Computed values

## HNb11Tc6 in I-4m2
DFT (r2SCAN) results
modulus of rigidity (G): 91 GPa
modulus of elasticity: 241 GPa

## O12TeTl6 in R-3, temperature: 300
DFT (r2SCAN) results
4-phonon to total scattering rate ratio for heat-carrying modes (phonon BTE, r2SCAN, 300 K): 11.3 %
MFP below which phonons contribute 50% of κ_lat at 300 K (r²SCAN, BTE): 51.5 nm

## B2 Mg0.5Hg0.5, spin-orbit: if heavy
the Boltzmann equation for a metal (on r2SCAN's electron-phonon coupling, with PBEsol's spin-orbit correction) results
electron-phonon resistivity ρe-ph at T = 300 K: 9.86 uOhm cm
r2SCAN electron-phonon resistivity at 300 K in the lowest-resistivity direction, including any SOC correction: 9.86 uOhm cm
ratio of worst-direction to best-direction resistivity in r2SCAN, after any SOC correction: 1.00
electron MFP at 300 K (r²SCAN, incl. SOC correction if any): 9.5 nm
Drude relaxation time at 300 K (r2SCAN, with any spin-orbit correction): 6.2 fs
ρ(300 K) for 8 nm × 8 nm wire (r2SCAN, SOC-corrected where applicable): 17.3 uOhm cm

## chromium tantalate (CrTaO4) in Cmmm
r2SCAN+U results
remark: without LO-TO splitting
highest phonon wavenumber at q = 0 (without LO–TO splitting): 831 1/cm

## Br5Cu2In6O5 in Pmmn
DFT (r2SCAN) results
ρλ product: 67.5 10⁻¹⁶ Ω m²
best-axis ρλ product: 44.9 10⁻¹⁶ Ω m²
charge-current spin polarization Pj (majority spin positive): 0.00 %

## Cu3S8Zn in R-3
r2SCAN, from the optical spectrum results
Drude plasma frequency: 3.49 eV

## BaSbTe3(11-2) in P2_1/c
DFT (r2SCAN) results
remark: perhaps lowered by a distortion
surface energy σ: 0.18 J m-2

## B2BeO14Si3Sr4 in P1
DFT (r2SCAN) results
high-frequency dielectric constant: 2.91
lowest zone-center optical phonon frequency: 80 1/cm
highest phonon frequency at Γ with the non-analytical term correction: 1209 1/cm

## β-BiI in C2/m, (20-1) surface
r2SCAN+rVV10 results
surface energy σ: 0.13 J m-2

## Er4F21INa3O3Rb7 in R3
hybrid DFT (HSE06) results
remark: 4f levels left out
theoretical energy gap: 6.53 eV

## O4PtTi in I4_1md, temperature: 300
Boltzmann equation in r2SCAN results
lattice thermal conductivity (κxx + κyy + κzz)/3 at 300 K (r2SCAN, BTE): 14.92 W/mK
lowest principal lattice thermal conductivity at 300 K from the phonon Boltzmann equation with r2SCAN force constants: 14.12 W/mK
κph anisotropy ratio (max/min, 300 K, r2SCAN-BTE): 1.17
average phonon linewidth-to-frequency ratio at 300 K from the Boltzmann transport equation with r2SCAN: 1.47 %
off-diagonal share of the lattice thermal conductivity at 300 K from r2SCAN Boltzmann transport: 3.51 %

## 1T-VCl2 in P-3m1
HSE06+D3 results
highest zone-centre vibrational wavenumber from HSE06, excluding the LO shift: 323 1/cm
strongest IR line intensity normalized to the sum of all IR intensities, calculated with HSE06: 87 %
maximum IR mode intensity calculated with HSE06: 252 km/mol per formula unit
volume-normalized sum of all IR mode intensities calculated with HSE06: 4.71 km/mol per Å³
frequency ω of the mode with the highest IR intensity at the HSE06 level: 285 1/cm